{"formula": "HfZr3Se8", "sg": "Cmmm", "xc": "PET-OMat-S (machine-learned potential)", "remark": "doubtful: it relaxed to a cell whose proportions differ from the given one's by over 8%", "mean atomic volume [Å^3/atom]": 23.8}
{"formula": "Cs2AlGaS4", "sg": "C2", "xc": "HSE06@PBE", "calculated bandgap [eV]": 4.30}
{"formula": "AlAsInSb", "sg": "No. 25", "xc": "PBE", "lattice parameter a [angstrom]": 4.345, "unit-cell parameter b [angstrom]": 4.387, "c-axis length [angstrom]": 6.184, "D_calc [g/cm3]": 4.768, "mean nearest-neighbour (NN) spacing [angstrom]": 2.613, "shortest bond length from As to its first coordination sphere [angstrom]": 2.545}
{"formula": "P2PbSi", "sg": "No. 156", "xc": "PBE+D3(BJ)", "remark": "doubtful: the gap is so narrow that the bands may be crossed or inverted", "calculated min. direct gap [eV]": 0.819}
{"formula": "GeNi2Si", "sg": "No. 11", "xc": "optB88-vdW", "mean density of states in a window of roughly ±0.2 eV centred on EF [states/eV per atom]": 0.264}
{"formula": "Co2NiSi6", "sg": "I4/mmm", "case": "-2.4% biaxial strain in the (001) plane", "xc": "r2SCAN", "mean atomic volume [Å^3/atom]": 12.4}
{"formula": "AuInSe2", "sg": "P3m1", "xc": "LAK", "mean density of states in a window of roughly ±0.2 eV centred on EF [states/eV per atom]": 0.158, "average vF [10⁵ m/s]": 3.926}
{"formula": "zinc-blende ZnS", "sg": "F-43m", "case": "+0.8% uniaxial strain along [001]", "xc": "SCAN", "electron effective mass [m0]": 0.19, "experimental value": "unstrained ZnS (zincblende, F-43m): electron mass = 0.34 m_e (average mass at zone centre)"}
{"formula": "AlB3N4", "sg": "No. 38", "case": "under 2 GPa pressure", "xc": "LDA", "calculated min. direct gap [eV]": 2.506}
{"formula": "ZrTiSe4", "sg": "P2/m", "case": "+2.4% biaxial strain in the (100) plane", "xc": "r2SCAN+D3(BJ)", "remark": "doubtful: the gap is so narrow that the bands may be crossed or inverted", "calculated min. direct gap [eV]": 0.227}
{"formula": "O10Sn3Ti2", "sg": "No. 113", "xc": "PBE", "direction-averaged hole mass mh (harmonic mean) [m0]": 2.396, "energy relative to the Cmm2 ordering [meV per atom]": -8.551}
{"formula": "CoNi3Si8", "sg": "No. 166", "case": "applied [1-100]–[11-20] shear of +2.25%", "xc": "GFN1-xTB (tight binding)", "elastic strain energy [meV per atom]": 0.602, "shear stress τ [GPa]": 0.583}
{"formula": "Li3As (lithium arsenide)", "sg": "No. 191", "xc": "HSE06@PBE", "calculated bandgap [eV]": 1.47}
{"formula": "Ge2O8SiW", "sg": "No. 143", "xc": "PBE", "calculated min. direct gap [eV]": 3.065}
{"formula": "Ba2CeMoS6", "sg": "No. 123", "xc": "PBE", "net magnetization [μ_B/atom]": 0.14}
{"formula": "AsHfPV", "sg": "No. 44", "case": "using the TaVAsP cell parameters", "xc": "PBE", "net magnetization [μ_B/atom]": 0.09}
{"formula": "Cd2MgS3", "sg": "No. 156", "xc": "LDA", "calculated bandgap [eV]": 1.33}
{"formula": "GeO4Sn2Zn", "sg": "No. 8", "xc": "LDA", "remark": "doubtful: it includes the strain energy of another functional's geometry", "formation energy per atom [eV atom⁻¹]": -1.44}
{"formula": "Al2LaLuO6", "sg": "No. 155", "case": "+3% biaxial (0001) strain at constant perpendicular cell length", "xc": "PBE+D3(BJ)", "electron effective mass [m0]": 0.40}
{"formula": "hcp Fe", "sg": "P63/mmc", "case": "+0.5% biaxial strain in the (0001) plane", "xc": "MEAM (force field)", "softest optical mode frequency at q = 0 (negative if unstable) [cm-1]": 129.5}
{"formula": "WN (tungsten mononitride)", "sg": "No. 186", "xc": "LDA", "mean density of states in a window of roughly ±0.4 eV centred on EF [states/eV per atom]": 0.373}
{"formula": "Al2CuIr", "sg": "No. 123", "case": "(100) plane strained biaxially by -2%", "xc": "PBE", "c-axis length [angstrom]": 5.911, "D_calc [g/cm3]": 9.641, "mean nearest-neighbour (NN) spacing [angstrom]": 2.582, "shortest bond length from Ir to its first coordination sphere [angstrom]": 2.603, "largest Ir–ligand distance in the first coordination shell [angstrom]": 2.603, "ε⊥ (normal to the (100) plane) [%]": 2.549}
{"formula": "MoSSe", "sg": "P-6m2", "xc": "LDA", "calculated min. direct gap [eV]": 0.883}
{"formula": "CsPbI2Br", "sg": "P4/mmm", "xc": "LDA", "calculated min. direct gap [eV]": 0.969}